Simulation summary

formula	system	theory	change in the pre-reaction adsorption energy on including ZPE [eV]	zero-point vibrational energy (ZPVE) correction to the reaction energy of the product relative to the separated reactants [eV]
otherwise H-covered Si(110)	reaction Si3H8(g) → SiH(SiH3)2* + H* (dissociative adsorption) at two top atoms that surface each other across a trough (bare Si and bare Si), 1.25 nm² cell	r2SCAN+rVV10	-0.02	0.02